First-principles data

Bis(ethylbenzene)molybdenum adsorbed on a full inhibitor layer of butylphosphonic acid (bound by BuPO3H2 + OH* → PC4H10O3* + H2O; 5.4 per nm²) on amorphous Al2O3 with 7.2 OH per nm² (1.11 nm² cell, gas at 10 Pa) was studied in transition-state theory on r2SCAN+rVV10 (remark: not checked against measurements; crowded by its periodic images; one patch of a glass that a learned potential made; the reference layer relaxed to a lower form; the slab has a lower form; with estimated vibrations), where its log10 of the equilibrium fractional coverage by the intact molecule, ignoring reactions (250 °C) equals -7.9. Within scalar-relativistic r2SCAN, the Ni + Ga system (two neutral atoms in free space) (in the lowest electronic state located) is found to have an energy of the next electron configuration found above the lowest (0.25 Å apart) of 0.05 eV, an energy of the next electron configuration found above the lowest (0.5 Å apart) of 0.83 eV, an energy of the next electron configuration found above the lowest (0.8 Å apart) of 0.89 eV, an energy of the next electron configuration found above the lowest (1 Å apart) of 0.37 eV, an energy of the next electron configuration found above the lowest (1.1 Å apart) of 0.04 eV and an energy of the next electron configuration found above the lowest (1.2 Å apart) of 0.52 eV. An O atom (bonded to 3 Ga; 3.01 Å from the defect) at interstitial H (charge -1; as a hydroxyl; nearest metals Ga at 2.4 Å, Ga at 2.4 Å, Zn at 2.9 Å, Ga at 2.9 Å and Ga at 3.3 Å) in a-Ga-Zn-O (cation ratio Ga:Zn = 5:1) was studied in LAK on r2SCAN geometries (remark: such values missed their lab check; a learned potential made the glass; metals trap two of the electrons, and in HSE06 such forms are almost never as stable as charge +1), where its quadrupole coupling C_Q of ¹⁷O equals -5.28 MHz. An inhibitor layer of butyltrihydroxysilane (bound by Si(nBu)(OH)3 → SiC4H11O3* + ½ H2) on bare Cu(111) surface (1.48 nm² supercell) was studied in r2SCAN+rVV10 (remark: this method missed its lab check on layers' densities and losses), where its saturation coverage (until sites run out or further molecules gain over 0.5 eV less than the first) equals 5.4 molecules per nm². aqueous-phase In–As bond scission in the InAs cluster model In(OH)₂(H₂O)-AsH₂ by CH3COOH (with 3 extra explicit water molecules and 1 M etchant, route where the new group first attaches to the metal) was studied in PBE0-D3(BJ)/SMD//B3LYP-D4 (remark: this method missed its lab check; the metal has fewer neighbors than in many solids, so may react far more easily than its film; the metal may hold too few waters; ωB97M-V's barriers on metals are below measured ones), where its Gibbs energy barrier at 25 °C (largest rise from the reactants or any minimum reached first, even off the path) equals 86.9 kJ/mol and its log10 of the Eyring rate per bond in s⁻¹ (25 °C, 1 mol/L of etchant) equals -2.4. Within HSE06 ΔSCF on r2SCAN+rVV10 geometries, an N atom (in C9H27N3Sn; bonded to H, 2 C and Sn) of reacted Sn(iPr)(NMe2)3 (turned into C9H27N3Sn (with H2 from the slab, on O)) on SiO₂(101) (α-cristobalite, single SiOH: 4.9 nm⁻²) (at a coverage of 0.61/nm²) (remark: not checked against measurements; other products may be lower) is found to have a core-level N 1s binding-energy shift (relative to N bonded to 2 C and Sn in gaseous Sn(iPr)(NMe2)3) of 3.18 eV. Ti substituting for Ru at the Σ5 (310)[001] symmetric tilt grain boundary in RuAl with the CsCl structure (substitutional at a Ru site 1.7 Å from the GB plane, one solute per 0.84 nm²) was studied in DFT (r2SCAN) (remark: not checked against measurements), where its segregation energy from a substitutional site in bulk RuAl (negative if bound) equals -0.24 eV. solid Mn(C14H23)2 (C14H23 has SMILES CC(C)c1cc(C(C)C)c(C(C)C)[cH-]1) (molecular crystal, space group P-1, 1 formula unit per primitive cell) was studied in rev-vdW-DF2, where its mean Mn-C bond length equals 2.121 Å, its shortest intermolecular H-H contact equals 2.28 Å, its shortest intermolecular C-H contact equals 2.90 Å and its shortest intermolecular C-C contact equals 3.71 Å. The etch step *WOCl3 + *Cl → WOCl4(g) (the W is an adatom, and takes Cl from the terrace) on W(110) whose terrace holds 5.3 Cl atoms per nm² (1.13 nm² surface cell) was studied in RPBE//r2SCAN+rVV10 (remark: not checked against measurements), where its activation barrier equals 0.57 eV, its reverse barrier (from an intermediate) equals 0.04 eV and its overall barrier (largest rise from any state to a later one, desorption included) equals 2.40 eV. SiCl₃* → SiCl₂* + Cl* on the Ni/Si-terminated NiSi(010) surface (lattice parameters b < a < c) was studied in rev-vdW-DF2 (remark: not checked against measurements), where its reaction energy (each species adsorbed separately) equals -0.71 eV. the gas-phase dissociative electron attachment e⁻ + SnMe3(CH2SiMe3) → SnMe3⁻ + CH2SiMe3 was studied in ωB97M-V//ωB97X-D3(BJ) (remark: not checked against measurements), where its thermochemical threshold energy at 0 K equals 1.49 eV. acetic acid adsorbed on Si(110), with one H on each top Si atom (coverage 0.80 per nm², intact) was studied in ωB97M-V//r2SCAN+rVV10 (remark: not checked against measurements; at best metastable, as a reacted form is lower in r2SCAN+rVV10), where its adsorption energy (negative if bound) equals -0.29 eV. Within PBE0-D3(BJ), the gas-phase reaction GaCp + H2O → Ga(OH) + CpH (remark: not checked against measurements; the barrier from the reactants' complex may be much higher) is found to have an activation enthalpy at 298 K (one step, from separated reactants) of 61.1 kJ/mol and an activation entropy at 298 K and 1 bar (one step, from separated reactants) of -130 J/(mol K). Within DFT (r2SCAN), Ni incorporated on the Ru sublattice in tetragonal intermetallic Ru₂Al₃ [#139] (remark: not checked against measurements) is found to have a formation energy relative to that of Ni's most stable site (extreme Ru-rich limit, where a native defect costs no energy) of 0.76 eV, a formation energy relative to that of Ni's most stable site (extreme Al-rich limit, where a native defect costs no energy) of 0.00 eV and a formation energy relative to that of Ni's most stable site (chemical potentials midway between their two extremes) of 0.00 eV. an isolated slab with 3 metal-atom layers built from bulk ferroelectric Pca21 HfO₂ in the (111) orientation (polar c axis, bare surfaces) was studied in one-shot HSE06 on r2SCAN+rVV10 orbitals and geometries (remark: this method missed its lab check; the k-mesh can miss a band edge), where its ionisation energy (from the bulk band edge, polarization's positive face) equals 7.58 eV and its ionisation energy (from the bulk band edge, polarization's negative face) equals 8.76 eV. Within r2SCAN+rVV10 with HSE06 band edges + a polaron self-interaction correction, Ba on B's site in h-BN [P63/mmc] (in the growth that favours it most, with chemical potentials relative to the elements of -1.22 eV for Ba and -1.77 eV for B) (remark: not converged with the cell's size; not checked against measurements) is found to have a formation energy with Fermi level at valence band top (charge 0) of 5.93 eV. Within DFT-PBEsol, wurtzite-structure Al₀.₇₅Sc₀.₂₅N with 8.33% of its cation sites occupied by B ((0001) thin film under -3% biaxial strain, one quasirandom Al₃₂Sc₁₂B₄N₄₈ supercell, monodomain state) (remark: not checked against measurements) is found to have an elastic constant C11 of 308 GPa, an elastic constant C12 of 155 GPa, an elastic constant C13 of 123 GPa, an elastic constant C33 of 291 GPa and an elastic constant C44 of 73 GPa. Within r2SCAN ΔSCF on r2SCAN+rVV10 geometries, a surface Ru atom (bonded to 3 H and 9 Ru, and to C of the adsorbate; 0.5 Å above the adsorbate-free surface's top heavy atom) beside intact adsorbed CO on H_fcc/Ru(0001) at θ_H = 1 (at a coverage of 0.99/nm²) is found to have a core-level Ru 3d5/2 binding energy (from the Fermi level, calibrated to one measured line) of 280.31 eV, a core-level Ru 3d5/2 binding-energy shift (relative to the substrate's own line) of 0.32 eV, an initial-state part of the Ru 3d5/2 shift (relative to the substrate's own line) of 0.05 eV and a final-state (screening) part of the Ru 3d5/2 shift (relative to the substrate's own line) of 0.27 eV. An O atom (bonded to 2 In and 1 Zn; 3.89 Å from the defect) at interstitial H (charge +1; as a hydroxyl; nearest metals Zn at 2.7 Å, Zn at 2.7 Å, Zn at 2.7 Å, Zn at 3.5 Å and In at 3.8 Å) in low-density a-InGaZnO₄ model with ρ = 5.24 g·cm⁻³ was studied in DFT (r2SCAN) (remark: not checked against measurements; a learned potential made the glass; without the cell's charged background, about 0.2 eV higher per unit of positive charge; with the core hole its sign may differ), where its initial-state O 1s binding-energy shift (relative to its element's mean in the defect-free film) equals -0.55 eV and its initial-state O 1s binding-energy shift (relative to the same atom without the defect) equals 0.05 eV. H₂O adsorbed on amorphous Si₃N₄ with 4.3 F and 4.3 NH per nm² (coverage 0.86 × 10¹⁴ cm⁻², molecular state) was studied in r2SCAN+rVV10 (remark: not checked against measurements; one small patch, and a learned potential made the glass; the surface is metastable, as it has a lower form; at best metastable, as a reacted form is lower in r2SCAN+rVV10), where its adsorption energy (negative if bound) equals -0.62 eV. ion-pair production in the gas phase (e + TiHF₃ → TiF₃⁺ + H⁻ + e) was studied in ωB97M-V//ωB97X-D3(BJ) (remark: not checked against measurements), where its thermochemical threshold energy at 0 K equals 11.02 eV. the surface reaction AlH₂F_ads → AlHF_ads + H_ads on RhAl(110), Al/Rh termination was studied in RPBE//rev-vdW-DF2 (remark: this method puts whole depositions too far uphill; a bond is so stretched that an adsorbate may be little more than its pieces), where its reaction energy (each species adsorbed separately) equals -0.14 eV. the gas-phase reaction Zr(OtBu)4 + NH3 → Zr(NH2)(OtBu)3 + tBuOH was studied in ωB97M-V//PBE0-D3(BJ) (remark: not checked against measurements; the saddle lies below the separated products; the barrier from the reactants' complex may be much higher), where its activation enthalpy at 298 K (one step, from separated reactants) equals 33.6 kJ/mol, its Gibbs energy of activation at 298 K and 1 bar (one step, from separated reactants) equals 94 kJ/mol, its Gibbs energy of activation at 500 K and 1 bar (one step, from separated reactants) equals 135 kJ/mol and its Gibbs energy of activation at 700 K and 1 bar (one step, from separated reactants) equals 175 kJ/mol. 6.25 cat.% Y + 3.12 cat.% Si co-doped tetragonal HfO₂ (P42/nmc) with compensating O vacancies on 1.56% of O sites (relaxed lattice parameters and positions (zero stress), one Hf₂₉Y₂SiO₆₃ SQS, no configurational averaging) was studied in hybrid DFT (HSE06) (remark: not checked against measurements; the tetragonal cell is distorted, and is tetragonal only on average), where its mean optical permittivity equals 4.33. F atom loss from gaseous SOF₃ to form SOF₂ was studied in CCSD(T)//ωB97X-D3(BJ) (remark: not checked against measurements), where its bond dissociation energy at 0 K equals 0.84 eV. An O atom (bonded to 1 In, 1 Ga and 1 Zn at 1.81 to 2.17 Å) (the lower in coupling of 2 such) in amorphous indium gallium zinc oxide with an atomic ratio of In:Ga:Zn = 3:1:2 (sample 7, generated by quenching, no defect introduced) was studied in LAK on r2SCAN geometries (remark: such values missed their lab check; a learned potential made the glass), where its quadrupole coupling C_Q of ¹⁷O equals 4.14 MHz. Within DFT (r2SCAN), an H atom (neighbours Zn at 1.67 Å (which has 4 O), Zn at 1.72 Å (3 O); nearest O at 2.33 and 2.37 Å) at interstitial H (charge 0; as H on metal; nearest metals Zn at 1.7 Å, Zn at 1.7 Å, Zn at 2.5 Å, Zn at 2.9 Å and Zn at 3.0 Å) in a-In-Zn-O (cation ratio In:Zn = 1:5) (remark: a learned potential made the glass; the structure isn't a minimum in HSE06; this form is never the stable one in HSE06) is found to have an isotropic ¹H hyperfine coupling of 556 MHz, a principal ¹H hyperfine value (smallest in size) of 554 MHz, a principal ¹H hyperfine value (middle in size) of 556 MHz and a principal ¹H hyperfine value (largest in size) of 557 MHz. Within DFT (r2SCAN), interstitial F in CaF2 [Fm-3m] (charge -1) (remark: such values missed their lab check, which had only other elements) is found to have an initial-state F 1s binding-energy shift from the perfect crystal (one atom 0.0 Å from the defect's centre) of -2.09 eV, an initial-state F 1s binding-energy shift from the perfect crystal (mean over 8 atoms 2.5 Å from the defect's centre) of -0.56 eV, an initial-state Ca 2p binding-energy shift from the perfect crystal (mean over 6 atoms 2.6 Å from the defect's centre) of -0.38 eV and an initial-state F 1s binding-energy shift from the perfect crystal (one atom 4.5 Å from the defect's centre) of -0.53 eV. Within rev-vdW-DF2, the elementary step SiCl₂N(C(CH₃)(NCH₃))(CH₃)* → SiCl₂* + Me-amd* over Ni-terminated δ-Ni₂Si(100) in the b < a < c setting (Me-amd: N,N'-dimethylacetamidinate) (remark: this method missed its lab check) is found to have an activation barrier from the adsorbed reactant of 0.33 eV. A Zn atom (bonded to 4 O; 2.50 Å from the defect) at interstitial H (charge -1; as a hydroxyl; nearest metals Zn at 2.5 Å, Zn at 2.6 Å, Zn at 2.7 Å, Zn at 3.0 Å and Zn at 3.0 Å) in a-Ga-Zn-O (cation ratio Ga:Zn = 1:5) was studied in DFT (r2SCAN) (remark: not checked against measurements; a learned potential made the glass; it may ionize in a larger cell; metals trap two of the electrons, and in HSE06 such forms are almost never as stable as charge +1; without the cell's charged background, about 0.2 eV higher per unit of positive charge; with the core hole its sign may differ), where its initial-state Zn 1s binding-energy shift (relative to its element's mean in the defect-free film) equals 0.25 eV and its initial-state Zn 1s binding-energy shift (relative to the same atom without the defect) equals 0.12 eV. Within PBEsol on r2SCAN geometries, Zr substituting for Ni at the (110) antiphase boundary in cubic intermetallic NiAl [#221] (1/2[11̄1] shift, after a sideways translation away from the ideal geometry) (remark: not checked against measurements) is found to have a segregation energy (on the site nearest the fault plane, negative if bound) of -0.803 eV. one H atom on free-standing monolayer h-BN with a divacancy (at the transition state for permeation) was studied in r2SCAN+rVV10, where its harmonic wavenumber of the guest with the sheet held still (highest mode) equals 3292 cm-1, its harmonic wavenumber of the guest with the sheet held still (2nd highest mode) equals 1205 cm-1 and its harmonic wavenumber of the guest with the sheet held still (3rd highest mode) equals 580 cm-1.